Task: estimate the r²SCAN result for non-crystalline Zn28.8In10.1Al6.9O54.2 (remark: a learned potential made the glass).
Answer: static dielectric constant ε0 12.2

Task: estimate the r2SCAN with HSE06's shift result for amorphous Ge32As11Se33Te24 (remark: a learned potential made the glass; this method failed a lab check: Tauc gap, between like materials).
Answer: calculated optical band gap (Tauc) 0.778 eV

Q: What does r2SCAN+rVV10 give for amorphous Si81Na14Ti5 oxide (remark: a learned potential made the glass)?
A: The mass density ρm is 2.315 g/cm3, the E-modulus is 58.1 GPa, the average cation coordination number is 4.18, the mean bond length ⟨d⟩ is 1.777 Å and the ΔE_form is -2.93 eV/atom.

Q: What does a learned potential give for non-crystalline AsSbTe (atomic ratio As:Sb:Te = 41:18:41)?
A: The ρ_mass is 5.567 g/cm3, the atom density is 31.94 atoms/nm³ and the mean coordination number (MCN) is 2.886.

Task: estimate the r²SCAN result for non-crystalline GaGeTe (atomic ratio Ga:Ge:Te = 28:31:41) (remark: a learned potential made the glass).
Answer: static dielectric constant ε0 17.4

Q: What does r2SCAN with HSE06's shift give for non-crystalline Hf19.9Sc12.9Sr4.1O63.2 (remark: a learned potential made the glass)?
A: The calculated optical band gap (Tauc) is 5.52 eV and the optical constant n at 633 nm is 2.041.

Task: estimate the r2SCAN+rVV10 result for non-crystalline Zr29.9Sc4.1O66 (remark: a learned potential made the glass).
Answer: mass density ρm 5.283 g/cm3, E-modulus 136 GPa, average cation coordination number 6.44, mean bond length ⟨d⟩ 2.123 Å and ΔE_form -3.67 eV/atom

Q: What does r2SCAN with HSE06's shift give for non-crystalline Al14.6Hf12.3Zr10.5O53.3N9.4 (remark: a learned potential made the glass)?
A: The calculated optical band gap (Tauc) is 4.32 eV and the optical constant n at 633 nm is 2.081.

Q: What does r2SCAN with HSE06's shift give for non-crystalline Si21.7Y13.9O64.3 (remark: a learned potential made the glass)?
A: The calculated optical band gap (Tauc) is 6.45 eV and the optical constant n at 633 nm is 1.687.

Q: What does r2SCAN+rVV10 give for non-crystalline Al36.8Hf4.5O47.5N11.1 (remark: a learned potential made the glass)?
A: The mass density ρm is 4.094 g/cm3, the E-modulus is 177 GPa, the average cation coordination number is 4.64, the mean bond length ⟨d⟩ is 1.872 Å and the ΔE_form is -2.88 eV/atom.

Task: estimate the r2SCAN with HSE06's shift result for non-crystalline SbTe (atomic ratio Sb:Te = 55:45) (remark: a learned potential made the glass).
Answer: optical constant n at 1550 nm 5.836

Q: What does r2SCAN with HSE06's shift give for non-crystalline Sb2Se3 (remark: a learned potential made the glass)?
A: The optical constant n at 1550 nm is 3.302.

Task: estimate the r2SCAN+rVV10 result for non-crystalline Si20.8La6.9Zr5.8Al5O41.8N19.6 (remark: a learned potential made the glass).
Answer: mass density ρm 4.011 g/cm3, E-modulus 118 GPa, average cation coordination number 4.94, mean bond length ⟨d⟩ 2.015 Å and ΔE_form -2.61 eV/atom

Q: What does r2SCAN+rVV10 give for non-crystalline In24.1Zn14.8Sn3.4O57.7 (remark: a learned potential made the glass)?
A: The mass density ρm is 6.496 g/cm3, the E-modulus is 101 GPa, the average cation coordination number is 5.18, the mean bond length ⟨d⟩ is 2.106 Å and the ΔE_form is -1.70 eV/atom.

Task: estimate the r²SCAN result for non-crystalline Si36.8Al5O12.2N46 (remark: a learned potential made the glass).
Answer: static dielectric constant ε0 8.01

Task: estimate the r²SCAN result for amorphous Zr56Ba44 oxide (remark: a learned potential made the glass).
Answer: static dielectric constant ε0 18.7

Q: What does r²SCAN give for non-crystalline In18.6Si9.5Sn8.4O63.6 (remark: a learned potential made the glass)?
A: The static dielectric constant ε0 is 11.8.

Q: What does r2SCAN with HSE06's shift give for non-crystalline GeSbTeSe (atomic ratio Ge:Sb:Te:Se = 16:30:39:15) (remark: a learned potential made the glass)?
A: The optical constant n at 1550 nm is 4.760.

Q: What does r²SCAN give for non-crystalline Sn23.4Zn6.4Ge5.7O64.5 (remark: a learned potential made the glass)?
A: The static dielectric constant ε0 is 13.8.

Q: What does r2SCAN+rVV10 give for non-crystalline SbTeSe (atomic ratio Sb:Te:Se = 42:25:33) (remark: a learned potential made the glass)?
A: The mass density ρm is 5.544 g/cm3, the E-modulus is 21.0 GPa, the average CN is 2.57, the mean bond length ⟨d⟩ is 2.757 Å and the ΔE_form is -0.105 eV/atom.

Task: estimate the r2SCAN with HSE06's shift result for non-crystalline GeAsTe (atomic ratio Ge:As:Te = 35:33:32) (remark: a learned potential made the glass; this method failed a lab check: Tauc gap, between like materials).
Answer: calculated optical band gap (Tauc) 0.337 eV

Task: estimate the r2SCAN with HSE06's shift result for non-crystalline GeSiSe (atomic ratio Ge:Si:Se = 40:21:39) (remark: a learned potential made the glass).
Answer: optical constant n at 1550 nm 3.386

Q: What does r2SCAN with HSE06's shift give for non-crystalline Bi23.7Al12.5Ta2.7O61.1 (remark: a learned potential made the glass)?
A: The calculated optical band gap (Tauc) is 3.47 eV and the optical constant n at 633 nm is 2.218.

Q: What does r2SCAN with HSE06's shift give for amorphous Al0.59Zr0.26Hf0.1Y0.05O1.18N0.33 (remark: a learned potential made the glass)?
A: The calculated optical band gap (Tauc) is 4.13 eV and the optical constant n at 633 nm is 2.044.